| Formula | Space group | Case | expt. | Functional | Remark | Result |
|---|---|---|---|---|---|---|
| MoNbSe6W | P3m1, no. 156 | - | - | HSE06 | doubtful: it includes the strain energy of another functional's geometry | formation energy -0.8 eV/atom |
| IrLaNbO6 | P-31c, no. 163 | - | - | HSE06 | - | calculated band gap 1.4 eV |
| Cd2Mg6S5Te3 | P3m1, no. 156 | under biaxial strain of +0.5% in the (0001) plane | - | PBEsol | - | hole mass (harmonic mean over directions) 0.332 m_e; energy relative to the unstrained cell 0.288 meV/atom; mean in-plane stress, positive in tension 0.399 GPa |
| F6Fe2Pb | P-31m, no. 162 | - | - | PBEsol+DMFT | - | calculated band gap 4.3 eV |
| GdOCl | P4/nmm | - | - | B3LYP | - | largest spin moment on one atom 6.842 μB |
| L21 AlCo2Nb | - | -1% strain applied along the [001] axis | - | PBEsol | - | density 7.746 g/cm³; mean distance to the nearest neighbour 2.549 Å; shortest distance from Al to its first shell of neighbours 2.549 Å; longest distance from Al to its first shell of neighbours 2.549 Å; mean transverse strain 0.343 % |
| B6Bi3PSb2 | P3m1, no. 156 | uniaxially strained by +2.4% along [1-100], zero transverse strain | - | HSEsol | - | calculated band gap 0.2 eV |
| C2F6Hg2O6Se2 | P-1, no. 2 | pressure: 1.5 GPa | - | TASK | - | calculated band gap 4.1 eV |
| Mn2O6TiZn | R3, no. 146 | - | - | LDA | - | calculated band gap 0.4 eV |
| S2Se2Sr5Te | Immm, no. 71 | - | - | GAM | - | hole mass (harmonic mean over directions) 0.514 m_e |
| Co2Pd2Pt3 | C2/m, no. 12 | ISPIN = 1 | - | PBEsol | - | calculated band gap 0.0 eV |
| AuNiSn8 | C222, no. 21 | under biaxial strain of -3% in the (001) plane | - | r2SCAN | - | density of states within about 0.2 eV of the Fermi level 0.371 states/eV per atom; mean in-plane stress, positive in tension -4.917 GPa |
| LuScTa2N4O2 | Fmm2 | - | - | r2SCAN+rVV10 | doubtful: it includes the strain energy of another functional's geometry | formation energy -2.1 eV/atom |
| ordered SnS1.2Te0.8 | P3m1, no. 156 | under biaxial strain of -0.8% in the (0001) plane | - | HSE06+D3(BJ) | - | density of states within about 0.4 eV of the Fermi level 0.185 states/eV per atom |
| trilithium phosphate | I-42m, no. 121 | - | Li3PO4 (phase not stated): formation enthalpy = -2095.8 kJ/mol (298.15 K) | HSE06 | - | formation energy -2.5 eV/atom |
| HgS2Sn | P3m1, no. 156 | - | - | SCAN | - | calculated band gap 0.5 eV |
| ZnTi2O4 | Fd-3m | +2% biaxial strain in the (111) plane | - | r2SCAN | - | volume 11 Å³/atom |
| Al2B2NP3 | P3m1, no. 156 | uniaxially strained by +1% along [11-20], zero transverse strain | - | HSE06 | - | calculated band gap 0.5 eV |
| AgBa5Zn4 | P4/mmm, no. 123 | - | - | PBEsol | - | lowest optical phonon at the zone centre (negative if imaginary) 29.11 cm⁻¹ |
| CaCoIn | Pnma | - | - | PBEsol | - | density of states within about 0.4 eV of the Fermi level 1.006 states/eV per atom |
| Cu2S4TiZn | I-4, no. 82 | - | - | HSE12s | - | elastic constant C33 95.32 GPa; elastic constant C44 31.02 GPa; Poisson's ratio (Hill average) 0.351; longitudinal speed of sound in a polycrystal 5.151 km/s; transverse speed of sound in a polycrystal 2.470 km/s; elastic Debye temperature 307.8 K |
| Cs2TlCl3 | Immm | - | - | r2SCAN | doubtful | hole mass (harmonic mean over directions) 1.473 m_e |
| FeHf2Si | I-4m2, no. 119 | - | - | HSE06 | doubtful: the cells may be in different spin or electronic states, so their differences needn't come from the stated change | volume 17 Å³/atom |
| B2Mn5 | C2/c, no. 15 | - | - | r2SCAN | doubtful | density of states within about 0.4 eV of the Fermi level 0.587 states/eV per atom; spin polarisation near the Fermi level -1.25 %; largest spin moment on one atom 3.146 μB |